Calculated properties

Compound, System, Theory, Remark, Segregation energy from its most stable site in bulk Ir (negative if bound) [eV]
interstitial O at the asymmetric 35.4° grain boundary (1 -4 1)/(-11 -4 5) (Σ27) in fcc Ir, "site ranked 1 of 123 from the most stable by a learned potential, 1.06 solute atoms per nm²", DFT (r2SCAN), not checked against measurements, -2.78